Computed values

Cr$_3$TaNb$_2$C$_6$ (P-6); PBEsol; volume per atom: 10.6 Å3/atom